Calculated properties

trigonal LiCoS2 (P-3m1, No. 164) | r²SCAN | E_f -0.89 eV per atom
CaPd5Sn3 (Cmcm) | r²SCAN | E_f -0.56 eV per atom
monoclinic Ti3Te (P2_1/m, No. 11) | r²SCAN | E_f -0.38 eV per atom
orthorhombic Ca2Pd5Sn3 (Cmc2_1, No. 36) | r²SCAN | E_f -0.68 eV per atom
PtBi2S (R-3m) | r²SCAN | E_f -0.22 eV per atom
monoclinic NH4CaBr3 (P2_1, No. 4) | r2SCAN+rVV10 | E_f -1.17 eV per atom
rhombohedral Ba2AuGa (R3m, No. 160) | r2SCAN+rVV10 | E_f -0.56 eV per atom
rhombohedral Y3Ir2 (R-3c, No. 167) | r²SCAN | E_f -0.73 eV per atom